DFT results

Formula, Symmetry, System, Functional, Result, experiment
Ba2AuN, R3m, -, DFT-PBEsol, lowest optical phonon at the zone centre (negative if imaginary) 54.68 cm⁻¹, -
RbNa2H3, Immm, on the lattice of CsNa2H3, DFT-PBEsol, lowest optical phonon at the zone centre (negative if imaginary) 65.74 cm⁻¹; mean electronic relative permittivity 3.056; long-wavelength refractive index (mean over directions) 1.748, -
Ca3Pd2Au, "P4/mmm, no. 123", -, DFT-PBEsol, lowest optical phonon at the zone centre (negative if imaginary) 57.06 cm⁻¹, -
InAg6Al, P4/mmm, -, DFT-PBEsol, lowest optical phonon at the zone centre (negative if imaginary) 65.35 cm⁻¹; resistivity from phonons at 300 K (in the basal plane) 5.701 μΩ cm; resistivity from phonons at 300 K (along c) 5.958 μΩ cm; electron-phonon coupling constant λ 0.326; electrons' mean free path at 300 K 16.67 nm, -
RbCsNa2SeS, "Imm2, no. 44", -, DFT-HSE06, lowest optical phonon at the zone centre (negative if imaginary) 44.29 cm⁻¹, -
Ni2C, "Pnnm, no. 58", -, DFT-PBEsol, lowest optical phonon at the zone centre (negative if imaginary) 128.6 cm⁻¹, -
CsRb2TaSe4, I-42m, -, DFT-PBEsol, lowest optical phonon at the zone centre (negative if imaginary) 32.34 cm⁻¹; mean electronic relative permittivity 4.119; long-wavelength refractive index (mean over directions) 2.030; birefringence (extraordinary less ordinary index) 0.033, -
MnAu5, "P-62m, no. 189", -, DFT-r2SCAN, lowest optical phonon at the zone centre (negative if imaginary) 49.76 cm⁻¹, -
zinc-blende AlP, -, strained +4.5% in shear between [110] and [001], DFT-PBEsol, lowest optical phonon at the zone centre (negative if imaginary) 428.2 cm⁻¹; mean electronic relative permittivity 8.360; long-wavelength refractive index (mean over directions) 2.891, "unstrained AlP (zincblende, F-43m): electronic permittivity 7.6 (300 K), refractive index 3 (298 K)"
SrLaAg2Sb2, "P-3m1, no. 164", -, DFT-HSE06, lowest optical phonon at the zone centre (negative if imaginary) 59.55 cm⁻¹, -
Ag2PbBr4, "C2/m, no. 12", -, DFT-PBEsol, lowest optical phonon at the zone centre (negative if imaginary) 12.05 cm⁻¹; mean electronic relative permittivity 4.964; long-wavelength refractive index (mean over directions) 2.228, -
AuGaS2, I-42d, on the lattice of AgGaS2, DFT-PBEsol, lowest optical phonon at the zone centre (negative if imaginary) -26.63 cm⁻¹, -
Sr3Sc2Cu2O5Se2, "I4/mmm, no. 139", -, DFT-PBEsol, lowest optical phonon at the zone centre (negative if imaginary) -27.49 cm⁻¹; mean electronic relative permittivity 6.138; long-wavelength refractive index (mean over directions) 2.478; birefringence (extraordinary less ordinary index) -0.161, -
MgCd4O5, "I4/m, no. 87", "+2% biaxial strain in (100), no Poisson relaxation", DFT-PBEsol, lowest optical phonon at the zone centre (negative if imaginary) -39.40 cm⁻¹, -
La2B3C, "Imm2, no. 44", -, PET-OMAD-S (machine-learned potential), lowest optical phonon at the zone centre (negative if imaginary) 104.3 cm⁻¹, -
CuSnBi, "F-43m, no. 216", -, DFT (LDA), lowest optical phonon at the zone centre (negative if imaginary) 86.08 cm⁻¹, -